DFT results

r2SCAN meta-GGA predicts that the C_Al defect in wurtzite AlN (charge -1) (remark: such values missed their lab check) has an initial-state N 1s binding-energy shift from the perfect crystal (mean over 2 atoms 1.6 Å from the defect's centre, the lower in value of 2 sorts there) of 0.39 eV, an initial-state N 1s binding-energy shift from the perfect crystal (one atom 1.6 Å from the defect's centre, the higher in value of 2 sorts there) of 0.55 eV, an initial-state N 1s binding-energy shift from the perfect crystal (one atom 2.9 Å from the defect's centre, the lower in value of 2 sorts there) of -0.75 eV, an initial-state N 1s binding-energy shift from the perfect crystal (mean over 2 atoms 2.9 Å from the defect's centre, the higher in value of 2 sorts there) of -0.53 eV, an initial-state N 1s binding-energy shift from the perfect crystal (one atom 3.1 Å from the defect's centre) of -2.07 eV and an initial-state N 1s binding-energy shift from the perfect crystal (one atom 3.5 Å from the defect's centre) of -0.61 eV.

r2SCAN meta-GGA predicts that the Oᵢ defect in beta-Si₃N₄ (P6₃/m, #176) (charge 0) (remark: such values missed their lab check) has an initial-state N 1s binding-energy shift from the perfect crystal (one atom 1.5 Å from the defect's centre) of 2.45 eV, an initial-state N 1s binding-energy shift from the perfect crystal (mean over 2 atoms 2.5 Å from the defect's centre) of -0.27 eV, an initial-state N 1s binding-energy shift from the perfect crystal (mean over 3 atoms 2.8 Å from the defect's centre) of 0.05 eV, an initial-state N 1s binding-energy shift from the perfect crystal (one atom 3.1 Å from the defect's centre) of -0.02 eV and an initial-state N 1s binding-energy shift from the perfect crystal (mean over 2 atoms 3.3 Å from the defect's centre) of 0.18 eV.